First-principles data

DFT-r2SCAN gives H diffusion along the Σ5 (310)[001] symmetric tilt grain boundary in fcc Au (remark: this method missed its lab check) an E_seg relative to the most stable bulk Au site (negative = bound) of -0.38 eV.